Computed values

Formula, Symmetry, Functional, Phonon-limited resistivity at 300 K along the best direction [μΩ cm], Ratio of the highest to the lowest resistivity by direction, Resistivity at 300 K of a square wire 8 nm wide [μΩ cm]
cubic PtCdIn intermetallic, "F-43m, no. 216", DFT-PBEsol, 5.45, 1.00, 17.8